Simulation summary

compound	system	functional	remark	C 1s BE (vs. E_vac of the adsorbate-free surface, one-point calibration to experiment) [eV]
silanol-terminated SiO2 (α-cristobalite, (101) face) with 4.9 single ≡Si–OH sites per nm²	C atom (in C8H24GeO2SbSi2; bonded to 3 H and O; one of 2 alike) of the adsorbed product of the step O-Ge(OMe)3* + Sb(SiMe3)3 → O-Ge(OMe)2(Sb(SiMe3)2)* + SiMe3(OMe) (earlier: Ge(OMe)4 binds at O-H and loses OMe as MeOH), adsorbed at a surface density of 0.61 × 10¹⁴ per cm²	r²SCAN ΔSCF on r²SCAN+rVV10 geometries	its lab check passed, but had no case like this; the product may have lower forms; less sure, as electrons probably drifted into a level that the hole pulls down	291.88
HfO2(-111) (monoclinic, hydroxylated, 2.3 terminal OH + 2.3 bridging OH + 2.3 H2O per nm²)	C atom (in C9H21O3Ti; bonded to H, O and 2 C; one of 3 alike) of the adsorbed product of the step O-H* + Ti(OiPr)4 → O-Ti(OiPr)3* + iPrOH, adsorbed at a surface density of 0.76 × 10¹⁴ per cm²	PBEsol ΔSCF on r²SCAN+rVV10 geometries	its lab check passed, but had no case like this; the product may have lower forms	291.06